Simulation summary

r²SCAN predicts that SrRu2Ge2 (I4/mmm, #139) has a G of 57.5 GPa, a Young's modulus (Y) of 140 GPa, a Poisson's ratio of 0.22, a crystal density of 7.50 g/cc, a modulus of hydrostatic compression of 79.5 GPa and an elastic anisotropy index Aᵁ of 0.45.
r2SCAN+U predicts that CuV3(PO4)4 (Pm, #6) has a band gap pressure coefficient of -22.2 meV/GPa, a calculated volume deformation potential of the band gap a_V of 1.27 eV, a calculated direct-gap volume deformation potential a_V of 0.39 eV, a logarithmic volume derivative of the magnetic moment of 0.05 and a modulus of hydrostatic compression of 57.2 GPa.
r²SCAN predicts that Sc2Co2Zn (C2/c, #15) has a logarithmic volume derivative of the magnetic moment of 4.01 and a modulus of hydrostatic compression of 100 GPa.
r²SCAN predicts that Mg9ZnIn2 (P4/mmm, #123) has a Drude plasma frequency of 7.25 eV, an RMS Fermi velocity of 10.8 ×10⁵ m/s, a ρλ of 10.5 ×10⁻¹⁶ Ω m², a lowest free-carrier plasma energy of 6.87 eV, an ω_p,max of 7.44 eV and a product of resistivity and electron mean free path along the most favourable axis of 10.0 ×10⁻¹⁶ Ω m².
r2SCAN+rVV10 predicts that In2AsP (P-4m2) has a valence-band hole effective mass within the ab plane of 0.44 m0 and a m_h* along c of 0.45 m0.
r²SCAN predicts that Y3Zr3Rh9Si2 (P-62m, #189) has a maximum ρλ over the transport axes of 67.4 ×10⁻¹⁶ Ω m².
r2SCAN+rVV10 gives C12H28N4O2P2 (P-1, #2) a nearest-neighbour bond length d(C–H) of 1.08 Å, a C–C nearest-neighbor distance of 1.34 Å, a nearest-neighbour bond length d(C–N) of 1.45 Å and a nearest-neighbour bond length d(P–O) of 1.49 Å.
r2SCAN+rVV10 predicts that Th5PSe4 (I4/mmm) has a phosphorus electric field gradient (V_zz) of -1.02 ×10²¹ V/m² and an EFG asymmetry parameter η at the P site of 0.00.
r²SCAN gives Tl2Cd2UO6 (C2/m, #12) a ΔE_f of -1.81 eV/atom.
r2SCAN+rVV10 predicts that RbEuBr3 (I4/mcm) has a VBM-referenced center of mass of the occupied Br 4p partial DOS of -4.69 eV.
r2SCAN+rVV10 predicts that Li2BiSbTe4 (P2/m) has an electron effective mass m_n* (density of states) of 0.34 m0, a N_C (300 K) of 4.9e+18 cm⁻³, a splitting between the lowest and second-lowest conduction bands of 0.21 eV, an effective hole mass of 0.62 m0, a density of states effective mass of holes of 1.8 m0 and an effective density of states in the valence band at 300 K of 5.9e+19 cm⁻³.
r²SCAN gives Ti3IrN (Pm-3m, #221) a real dielectric function ε_1(633 nm) of 5.0 and an imaginary part of the dielectric function at 633 nm of 20.
r2SCAN+U predicts that Eu2Cr2O7 (C2/m) has a DOS at the Fermi level of 0.84 per eV per atom.
HSE06 predicts that CaFe3F9 (P21/m, #11) has a calculated direct band gap of 1.65 eV.
r²SCAN gives YMnCo (Imma, #74) a DOS at the Fermi level of 0.65 per eV per atom.
r²SCAN gives Sc3Zn2 (P4/mmm, #123) an imaginary part of the interband dielectric function at 0.5 eV of 36, an imaginary part of the interband dielectric function at 0.75 eV of 23, an imaginary part of the interband dielectric function at 1 eV of 18, an imaginary part of the interband dielectric function at 1.25 eV of 19, an imaginary part of the interband dielectric function at 1.5 eV of 18 and an imaginary part of the interband dielectric function at 2 eV of 15.
r²SCAN gives CrSiAsO (Pmc21, #26) a logarithmic volume derivative of the magnetic moment of 0.55 and a modulus of hydrostatic compression of 90.3 GPa.
HSE06 predicts that NaTlTcF6 (P-31c) has a calculated direct band gap of 4.32 eV.
r²SCAN gives Zr3Cu2Zn (P4/mmm, #123) an imaginary part of the interband dielectric function at 0.5 eV of 64, an imaginary part of the interband dielectric function at 0.75 eV of 47, an imaginary part of the interband dielectric function at 1 eV of 40, an imaginary part of the interband dielectric function at 1.25 eV of 27, an imaginary part of the interband dielectric function at 1.5 eV of 21 and an imaginary part of the interband dielectric function at 2 eV of 19.
r2SCAN+rVV10 predicts that BaAuBi2 (Cmcm, #63) has a 400–700 nm absorption cross section per volume of a sphere in water in the small-particle limit of 17 μm²/μm³ and a 700–1350 nm absorption cross section per volume of a sphere in water in the small-particle limit of 8.2 μm²/μm³.
r2SCAN+rVV10 gives BaAgTeSe3 (P21/m, #11) an avg. Bader charge (Ag) of 0.25 e, an avg. Bader charge (Ba) of 1.45 e, an avg. Bader charge (Te) of 0.61 e and an avg. Bader charge (Se) of -0.77 e.
r²SCAN predicts that CoRu4Ga5 (P4/mmm) has a largest sphere-integrated spin magnetic moment of 0.88 μB.
r2SCAN+rVV10 gives Y6RhTe2 (P-62m, #189) a number of electrons per f.u. not assigned to any atom of 0.27.
r2SCAN with spin–orbit coupling gives C26H16N8O4 (P-1, #2) a valence-band spin splitting of 0.00 meV, a valence-band spin-splitting coefficient α of 0.00 eV Å, a conduction band spin-splitting energy of 0.00 meV and a conduction band spin splitting parameter α_c of 0.00 eV Å.
r²SCAN predicts that Ta6MnAl (Pm-3, #200) has an absolute value of the spin moment μ_S at the Ta site (SOC included) of 0.19 μB, an absolute value of the spin moment μ_S at the Mn site (SOC included) of 2.99 μB and a total spin magnetization with SOC of 0.63 μB per formula unit.
r²SCAN predicts that Nb4CoRu5 (C2/m, #12) has a logarithmic volume derivative of the magnetic moment of 1.31 and a modulus of hydrostatic compression of 242 GPa.
r2SCAN+rVV10 gives K3TlBi2Se6 (C2/m) a volume per atom of 29.5 Å3/atom.
r2SCAN+rVV10 predicts that MgBi2 (C2/m, #12) has a volume per atom of 29.0 Å3/atom.
HSE06 gives CeAl(BO3)2 (R-3, #148) a size of the largest magnetic moment inside any cerium atomic sphere of 0.95 μB.
r²SCAN predicts that TiCu3 (Pmmn, #59) has an average volume of titanium atoms by Bader partitioning of 9.8 Å3 and an average volume of copper atoms by Bader partitioning of 13.5 Å3.
r²SCAN predicts that Hf2Ga2Al (C2/m, #12) has a per-atom electron population of the occupied Al(3p) states of 2.2 and a normalized first moment of the occupied Al 3p projected density of states about E_F of -3.88 eV.
r²SCAN gives Sc2Ni2Zn3 (C2/m) a real dielectric function ε_1(633 nm) of -5.0 and an imaginary part of the dielectric function at 633 nm of 16.